{"formula": "SiGe", "sg": "P2/m", "case": "Bi substitutional on Ge (next to 1 Ge and 3 Si), 1 out of 12", "xc": "PET-OMat-S (machine-learned potential)", "energy of substitution [eV]": 1.42}
{"formula": "cotunnite-type calcium hydride", "case": "Cu substitutional on Ca, 1 out of 8", "xc": "PBEsol", "remark": "doubtful: it includes the strain energy of another functional's geometry", "energy of substitution [eV]": 3.54}